Computed values

Compound	Space group	Case	Functional	Remark	²⁷Al Fermi contact coupling A$_{iso}$ [MHz]	²⁷Al anisotropic hyperfine constant b (A∥ = a + 2b) [MHz]
2H-aluminium nitride	-	interstitial N complexed with Y incorporated on the Al sublattice (N$_\text{i}$–Y$_\text{Al}$), charge 0, spin 1/2, about Cs symmetry, nucleus: Al with 4 N at 1.79 to 1.88 Å, 1.79 Å from the atom with the most spin, mean of 2 alike	PBEsol on HSE06 geometries	the isotropic part lacks core polarization	36.5	6.88
α-aluminium oxide	R$\bar{3}$c	H interstitial complexed with Ca incorporated on the Al sublattice (H$_\text{i}$–Ca$_\text{Al}$), charge +2, spin 1, about C1 symmetry, nucleus: Al with 6 O at 1.80 to 2.12 Å, 5.85 Å from the atom with the most spin	HSE06	the isotropic part lacks core polarization	-12.2	0.28
bixbyite indium sesquioxide	Ia$\bar{3}$	Mo incorporated on the In sublattice complexed with Al incorporated on the In sublattice (Mo$_\text{In}$–Al$_\text{In}$), charge +2, spin 1/2, on the In site with 6 O at a mean 2.18 Å and the In site with 6 O at a mean 2.19 Å, about C1 symmetry, nucleus: Al with 5 O at 1.83 to 1.97 Å, part of the defect, 3.53 Å from the atom with the most spin	PBEsol on HSE06 geometries	rough, as it's sensitive to the k-mesh; the isotropic part lacks core polarization	3.31	0.46
zirconium(IV) silicate (ZrSiO$_{4}$)	I4$_{1}$/amd	Al incorporated on the Si sublattice complexed with Al incorporated on the Si sublattice (Al$_\text{Si}$–Al$_\text{Si}$), charge -1, spin 1/2, about Cs symmetry, nucleus: Al with 4 O at 1.73 Å, part of the defect, 3.3 Å from the atom with the most spin	DD-PBE0 on HSE06 geometries	this charge is never the stable one; the isotropic part lacks core polarization	-2.52	0.42
cubic yttrium(III) oxide	Ia$\bar{3}$	Al incorporated on the Y sublattice (Al$_\text{Y}$), charge +1, spin 1/2, on the Y site with 6 O at a mean 2.28 Å, about C1 symmetry, nucleus: Al with 4 O at 1.82 to 1.88 Å, part of the defect, 2.89 Å from the atom with the most spin	HSE06	the isotropic part lacks core polarization	-4.84	0.39